Computed values

Crystal & Symmetry & Method & Result \\
\hline
Mg$_2$Mn$_3$S$_8$Ti & C2/m, no. 12 & r2SCAN & log moment slope with log volume 0.29; hydrostatic bulk modulus 71.0 GPa \\
Ca$_3$Si$_4$Sr & Pmm2, no. 25 & r2SCAN & elastic constant (C11) 119 GPa; elastic constant (C12) 29.0 GPa; elastic constant (C13) 27.4 GPa; elastic constant (C22) 98.9 GPa; elastic constant (C23) 31.6 GPa; elastic constant (C33) 87.4 GPa \\
O$_5$RuSr$_2$ & Pnma, no. 62 & r2SCAN & elastic constant (C11) 156 GPa; elastic constant (C12) 53.6 GPa; elastic constant (C13) 67.3 GPa; elastic constant (C22) 184 GPa; elastic constant (C23) 65.5 GPa; elastic constant (C33) 187 GPa \\
Rh2TaGa & I4/mmm & r2SCAN & nearest neighbours (Rh–Ga) 2.71 Å; nearest neighbours (Rh–Ta) 2.71 Å \\
F$_6$FeFrV & Imma, no. 74 & HSE06 & calculated band gap 2.4 eV \\
O$_6$Pb$_2$SbY & C2/m, no. 12 & r2SCAN & electrons per atom (filled shells, Pb 6s) 1.9; band centre from the valence band top (filled shells, Pb 6s) -5.70 eV; electrons per atom (filled shells, Pb 6p) 0.9; band centre from the valence band top (filled shells, Pb 6p) -2.88 eV; electrons per atom (filled shells, Y 4d) 1.3; band centre from the valence band top (filled shells, Y 4d) -3.42 eV \\
TlTmSnBr6 & P312 & r2SCAN+rVV10 & hole mass (in the ab plane) 2.4 m_e; hole mass (along c) 3.6 m_e \\
Mn3Ir & P63/mmc & r2SCAN & states at the Fermi level per eV per atom of its element (Mn 3d) 0.38; states at the Fermi level per eV per atom of its element (Ir 5d) 0.32 \\
C$_3$Te$_2$Y$_8$ & P$\bar{1}$, no. 2 & r2SCAN & mean Bader basin volume (Y) 22.2 Å³; mean Bader basin volume (C) 22.1 Å³; mean Bader basin volume (Te) 45.6 Å³ \\
Ba2Cu5Zn12 & R-3m & r2SCAN & absorption of a small sphere in water (400 to 700 nm) 16 μm²/μm³; absorption of a small sphere in water (700 to 1350 nm) 3.1 μm²/μm³ \\
SrPbSe2 & P4/mmm & r2SCAN+rVV10 & electron mass (in the ab plane) 0.13 m_e; electron mass (along c) 0.71 m_e \\
PdRhSnTi & I$\bar{4}$m2, no. 119 & r2SCAN & electrons per atom (filled shells, Sn 5s) 1.3; band centre from the Fermi level (filled shells, Sn 5s) -8.77 eV; electrons per atom (filled shells, Sn 5p) 3.0; band centre from the Fermi level (filled shells, Sn 5p) -4.04 eV \\
AgBaN & C2/m, no. 12 & r2SCAN+rVV10 & resistivity times mean free path along worst axis 45.0 ×10⁻¹⁶ Ω m² \\
Nb$_{14}$PdPt & Cmmm, no. 65 & r2SCAN & states at the Fermi level per eV per atom of its element (Nb 4d) 0.84; states at the Fermi level per eV per atom of its element (Pd 4d) 0.45; states at the Fermi level per eV per atom of its element (Pt 5d) 0.27 \\
Hf4Pd15Al & P4/mmm & r2SCAN & calculated band gap with spin-orbit coupling 0.00 eV \\
Ca3PtZn8 & R-3m & r2SCAN & states at the Fermi level 0.41 per eV per atom \\